Simulation summary

When Fe4DyC4 in P42/n is calculated with PBE, the cell length a is 6.969 Å and the unit-cell edge length c is 3.585 Å. We ran PBEsol on Na2SnWO6 in R-3 and found that its conduction-band effective mass is 0.59 m_0.